First-principles data

1. Cu1 Li1 S1 (P-6m2): SG4 (remark: without LO-TO splitting) maximum zone-center phonon frequency (no LO-TO splitting) 316 cm-1